DFT results

second transition state in the aqueous cleavage of the Ge-F bond of Ge(OH)3-F by HF, 3 further explicit waters, etchant at 1 mol/L, associative path; at this point: Ge-F breaks and H transfer
functional: ωB97M-V/SMD//B3LYP-D4
WBI of the Ge–F bond to the leaving group: 0.11
intrinsic atomic orbital (IAO) charge on the Ge center: 1.83 e
partial charge on the leaving fluorine from intrinsic atomic orbital analysis: -0.61 e